Calculated properties

* free-standing (101) slab of tetragonal (P42/nmc) Hf$_{0.5}$Zr$_{0.5}$O$_{2}$ with 6 cation layers, hkl in the 3.6 × 3.6 × 5.2 Å setting, alternating-plane Hf/Zr ordering, unpassivated, 2 Nd-substituted Hf sites and 1 O vacancy per 45 Å² cell, dopants in the second cation layer: PBEsol on r2SCAN+rVV10 geometries (remark: the same calculation in r2SCAN+rVV10 missed its lab check; the doped film is only metastable; includes the doped film's leaving its phase with the dopants in the middle) segregation energy from the film's middle (negative if favorable) -0.128 eV per Nd
* unsupported 6-cation-layer HfO$_{2}$ (001) slab cleaved from the monoclinic P21/c phase, 2×1 cell, bare, 2 Nd and 1 V_O per 53 Å² cell with Nd substituted for Hf, dopants in the outermost cation layer: r2SCAN+rVV10 (remark: this method missed its lab check; includes a lasting rearrangement of the host; the doped film is only metastable with the dopants in the middle) segregation energy from the film's middle (negative if favorable) -1.602 eV per Nd